With r2SCAN, we obtain for perovskite-type YRh$_{3}$B (partner: MgO(001)) a work of adhesion to MgO(001) by r2SCAN of 1.29 J/m² and a wetting ratio with MgO(001) by r2SCAN of 0.29. With r2SCAN, we obtain for theta-CuAl$_{2}$ [I4/mcm, tetragonal] a work of adhesion to MgO(001) by r2SCAN of 0.81 J/m², an energy of the interface with MgO(001) by r2SCAN of 1.62 J/m² and a wetting ratio with MgO(001) by r2SCAN of 0.30.